DFT results

Calculations on rubidium niobate (RbNbO₃) in P4mm with DFT (PBE) yield a calculated width of the largest electronic gap close to EF of 1.624 eV and a calculated energy of the lowest unoccupied state relative to the highest occupied state of 1.624 eV.
Calculations on ordered Mg₀.₈₇₅Zn₀.₁₂₅O in C2/m with PBE0@PBE yield a calculated width of the largest electronic gap close to EF of 6.210 eV and a calculated energy of the lowest unoccupied state relative to the highest occupied state of 6.210 eV.